| Formula | Space group | Method | V/N [Å^3/atom] |
|---|---|---|---|
| tetragonal S1 Se2 Sn4 Te1 | P4/mmm | PET-MAD-S 1.6 (machine-learned potential) | 28.1 |